First-principles data

Task: estimate the DFT (r2SCAN) result for orthorhombic scandium aluminum nitride (Sc4AlN5) (Pmn2_1).
Answer: formation energy -2.03 eV per atom

Task: estimate the DFT (r2SCAN) result for triclinic indium hafnium oxide (In2HfO5) (P-1).
Answer: formation energy -2.52 eV per atom

Q: What does r2SCAN+rVV10 give for monoclinic MoPNSe3 (C2/m)?
A: The formation energy is -0.45 eV per atom.

Q: What does DFT (r2SCAN) give for chalcopyrite CdGeP2 (I-42d)?
A: The formation energy is -0.17 eV per atom.
Experiment gives it a formation enthalpy of -97.2 kJ/mol, or -0.252 eV/atom.

Q: What does r2SCAN+rVV10 give for monoclinic vanadium copper phosphide (VCu3P2) (Cm)?
A: The formation energy is -0.29 eV per atom.

Task: estimate the r2SCAN+rVV10 result for triclinic lanthanum gallium telluride (LaGaTe3) (P-1).
Answer: formation energy -1.12 eV per atom

Task: estimate the r2SCAN+rVV10 result for monoclinic NiSi2S5 (P2_1).
Answer: formation energy -0.64 eV per atom

Q: What does r2SCAN+U give for triclinic silver iron zirconium oxide (Ag2Fe2ZrO5) (P-1)?
A: The formation energy is -1.91 eV per atom.

Q: What does DFT (r2SCAN) give for Ba2Sc2Se5 (Pnna)?
A: The formation energy is -2.08 eV per atom.

Task: estimate the DFT (r2SCAN) result for tetragonal protactinium gallium carbide (Pa2GaC2) (I4/mmm).
Answer: formation energy -0.45 eV per atom

Q: What does r2SCAN+rVV10 give for orthorhombic strontium tin selenide (SrSn2Se5) (Pna2_1)?
A: The formation energy is -0.90 eV per atom.

Task: estimate the r2SCAN+U result for FeScO3 (P63/mmc).
Answer: formation energy -2.79 eV per atom

Task: estimate the DFT (r2SCAN) result for orthorhombic barium strontium zirconium oxide (BaSrZrO4) (Cmcm).
Answer: formation energy -3.39 eV per atom

Task: estimate the DFT (r2SCAN) result for orthorhombic RuLaSiO5 (P2_12_12_1).
Answer: formation energy -2.62 eV per atom

Q: What does r2SCAN+rVV10 give for monoclinic cobalt iron ruthenium sulfide (Co2FeRuS5) (P2_1)?
A: The formation energy is -0.50 eV per atom.

Q: What does r2SCAN+rVV10 give for orthorhombic manganese tantalum niobium sulfide (MnTaNb2S6) (C222_1)?
A: The formation energy is -1.29 eV per atom.